According to RPBE, P transport along the coincidence interface of Rh(111) with β-Si3N4(0001) (25:3 supercell match, relative rotation 30°, with the strain (2% and 2%) applied to Si3N4) (remark: the same calculation in r2SCAN missed its lab check; an idealized interface) has a relative energy of substitutional P, referenced to the most stable P state there of 0.00 eV, a relative energy of the substitutional P–vacancy pair on Rh sites, referenced to the most stable P state there of 0.84 eV and a P interstitial(cy) energy relative to the P ground-state configuration there of 0.96 eV.